Simulation summary

* Mn<sub>4</sub>O<sub>9</sub>P<sub>2</sub> in P2<sub>1</sub>/c: r2SCAN+U theoretical density 3.97 g/cc, E<sub>compound</sub> − E<sub>competing</sub> phases -1 meV atom⁻¹